Simulation summary

- Al2GaInO6 (space group C2/c), (001) surface plane, 5.2 Å film: GGA-PBEsol ionization potential (IP) 6.74 eV